Calculated properties

At the r2SCAN on r2SCAN+rVV10 geometries level, a surface Ru atom (bonded to H and 9 Ru, and to Si of the adsorbate; 1.2 Å below the adsorbate-free surface's top heavy atom) beside intact adsorbed SiH2(NMe2)2 on Ru(0001), with a quarter layer of O in hcp hollows (2×2) (coverage 0.99 per nm²) (remark: at best metastable, as a reacted form is lower; a bond of the surface opens) shows a Bader effective charge of ruthenium in the ground state of -0.03 e and a Ru Bader charge (core-hole state, incl. hole charge) of -0.33 e.